DFT results

LDA predicts that the InAlO₃(11-20) surface (#161) (7.7 Å thin film) has an electron affinity (EA) of 5.02 eV. PBEsol+D3(BJ) gives the InAlAs₂(10-10) surface (#164) (13.3 Å thin film) a work function of 5.07 eV. r2SCAN gives the aluminum antimonide(100) surface (#63) (8.2 Å thin film) (remark: doubtful) a N(E) within ~0.2 eV of EF of 0.315 states/eV per atom. r2SCAN predicts that the GaAl₄Sb₅(100) surface (#44) (6.5 Å thin film) has an electron affinity (EA) of 4.81 eV. PBE predicts that TiPtSi₂ (#31) (remark: doubtful: it includes the strain energy of another functional's geometry) has a formation energy from the elements of -0.58 eV/atom. MACE-MPA-0 (machine-learned potential) gives the (100) surface of LaCoSi (P4/nmm) (10.0 Å film) a surface energy γ of 1.11 J/m². vdW-DF-cx predicts that a two-dimensional (2D) nanosheet of Zr₂WTiSe₈ (#10) (number of layers: 2) has a work function of 5.31 eV. PBEsol gives Mg₂CdO₃ (#12) a mean atomic volume of 10.7 Å³/atom. PBE+D3(BJ) gives lanthanum substituting for barium (La(Ba)) in Ba₂SrO₃ (#164) (La doping level: 12.5%) (remark: doubtful) a net spin magnetisation per cell of 0.001 μB and a maximum site-projected spin moment of 0.000 μB. PBEsol predicts that Nb₂WCN₂ (#38) has a wavenumber of the lowest-lying optical phonon at the Brillouin zone centre (negative if imaginary) of 158.1 cm-1. r2SCAN+rVV10 predicts that a two-dimensional (2D) nanosheet of W₂S₃Se (#8) (number of layers: 1) has a hole eff. mass (directional harmonic avg.) of 0.427 mₑ. PBE gives a neutral silicon monovacancy (V(Si)) (site 2 of 3) in silica (#5) (periodic cell with 24 atoms) a mean outward displacement of first-shell atoms from the defect site of 0.440 Å and a largest atomic shift in the host crystal of 1.456 Å. PET-OMat-S (machine-learned potential) gives a neutral rhenium monovacancy (V(Re)) (site 1 of 2) in HfRe₂ (#194) (36-atom supercell, Re-rich conditions) an E_form of 3.11 eV. PBEsol predicts that a (111) film of Ni3Fe (about 8 Å thick, with Pd for the outermost Ni) (remark: doubtful) has a work function of 5.26 eV. LDA predicts that a (11-20) slab of tantalum hemicarbide (~8 Å thick) has a N(E) within ~0.2 eV of EF of 0.830 states/eV per atom. PBE predicts that the Mg₅ZnO₆(100) surface (#12) (19.2 Å thin film) has an electron affinity (EA) of 1.94 eV.